Calculated properties

SnZn2Sb2(100) surface (I4cm, No. 108), film 8.3 angstroms in thickness by BLYP → DOS within ~0.2 eV of E_F 0.315 states/eV per atom